Computed values

r2SCAN run on Be gate electrode on a-HfSiO₄ (remark: a learned potential made the glass; this method failed a lab check: effective work function on HfO₂) finished: EWF = 3.92 eV
r2SCAN run on Rh₃InSn (space group #166) finished: magnetic moment = 0.00 μB per atom
r2SCAN+rVV10 with HSE06 band edges run on SnO₂(100) on LaTaO₄(100) finished: VBO (SnO₂ − LaTaO₄) = -0.227 eV, CBO (SnO₂ − LaTaO₄) = -2.37 eV
r2SCAN run on Zr₃Re₃OsBe₂(101) surface (space group #95) finished: surface energy per unit area = 2.68 J/m2